| Formula | Symmetry | System | Functional | Remark | Result |
|---|---|---|---|---|---|
| vicinal 4H-SiC(0001) surface with bilayer steps and H termination | - | reaction AlCH3(g) + H* → AlH(CH3)* (insertion in a surface bond) at a surface C atom at a step's edge, 2.62 nm² supercell | ωB97M-V//r2SCAN+rVV10 with a CCSD(T) cluster correction | not checked against measurements | binding energy before reaction (negative if bound) -0.23 eV; energy of the product relative to the separated reactants -1.27 eV |
| hexagonal lanthanum oxide | P3̄m1, no. 164 | Sb dopant on a La site, total magnetic moment 0 μB for q = +2 and 1 μB for q = +1, metastable configuration at q = +1 | r2SCAN | one charge is never the lowest (negative U); one vibration describes it poorly; such values missed their lab check | S (q = +2, from the q = +1 geometry) 57; effective phonon energy ħΩ in charge state +2, along the +2/+1 configuration coordinate 37 meV; effective phonon energy ħΩ in charge state +1, along the +2/+1 configuration coordinate 21 meV |
| SiHI₂ on the Si-terminated (112) surface of tetragonal WSi₂ bearing 4.8 CH₃ species per nm² | - | supercell area of 1.24 nm² | rev-vdW-DF2 | the surface itself rearranges; the layer rearranges into a higher form than its reference, and a lower one may exist | adsorbate net charge from Bader charge analysis -0.36 e; change in work function due to adsorption 0.56 eV; top harmonic vibrational frequency of the adsorbed species 2043 cm^-1 |
| Ir(111), with a quarter layer of O in fcc hollows (2×2) | - | band of the C-H stretch of CH bonded to two C and Ir (the higher in wavenumber of 2 such; 4 modes per cell) at the reacting site after the step RuCp2 → Ru(C5H5)* + C5H5*, 1.0 nm² cell | r2SCAN+rVV10 | such values missed their lab check in r2SCAN+rVV10; the product may have lower forms | lowest harmonic normal-mode frequency within the band 3164 cm^-1; highest harmonic frequency in the band 3194 cm^-1 |
| Ge on Hf's site near the interface of monoclinic HfO2(001) on amorphous SiO2 | - | distance from interface 2 into m-HfO₂: 0.5 Å, site bonded to 7 oxygen atoms | HSE06 | one site in one model; a metastable level; includes a wider rearrangement of the stack; this method missed its lab check; includes rebonding | ε_vert(+1→0) − E_VBM(monoclinic HfO₂) 2.52 eV; Franck-Condon shift in the final state of the +1 → 0 charge transition 1.88 eV; ΔQ (+1/0) 11.4 amu^½ Å |
| monoclinic HfO₂ (1̄11) surface after fluorination (18.3 × 10¹⁴ F atoms/cm²) | - | O atom (bonded to H and O, and to Hf of the surface; donating an H bond to F) of intact adsorbed H2O2, at a coverage of 0.76/nm² | r2SCAN ΔSCF on r2SCAN+rVV10 geometries | not checked against measurements; the surface is metastable, as it has a lower form; a bond of the surface opens; less sure, as electrons probably drifted into a level that the hole pulls down | chemical shift ΔE_b of the O 1s photoelectron line, referred to O attached to H and a second O in gas-phase H₂O₂ 0.64 eV; O 1s CLS final-state component relative to gas-phase H₂O₂ O bound to H and O -2.11 eV |
| amorphous In-Zn oxide (In:Zn = 2:1) | - | Zn atom (neighbours O at 1.91, 1.92 and 2.02 Å; H at 1.74 Å; nearest metal In at 3.12 Å; 1.74 Å from the defect) at an O vacancy with one H 3.8 Å away (charge -1; as H on metal; the missing O was bonded to 3 In and 1 Zn; the metals nearest to the vacant site are Zn at 1.8 Å, In at 1.8 Å, In at 2.2 Å, Zn at 2.9 Å and In at 3.2 Å) | HSE06 on r2SCAN geometries | such values missed their lab check; a learned potential made the glass; it may ionize in a larger cell; metals trap two of the electrons, and in HSE06 such forms are almost never as stable as charge +1 | ⁶⁷Zn NMR quadrupolar coupling parameter C_Q -20.3 MHz; EFG tensor asymmetry 0.68 |
| interstitial nitrogen just below the aluminum-terminated (001) surface of θ-phase CuAl₂ | - | weakest-bound N at 9.6 atoms/nm² (7/cell), most stable site at 2.15–5 Å depth, others still adsorbed | RPBE on rescaled rev-vdW-DF2 geometries | the same calculation in rev-vdW-DF2 missed its lab check on pure metals; the layer reconstructs the surface, and other reconstructions may be lower; a whole plane shifted sideways, so it may depend on the slab's size; metastable, as a structure with another adatom moved lies lower; reference state: metastable, as a structure with another adatom moved lies lower | energy relative to adsorbed N -0.37 eV |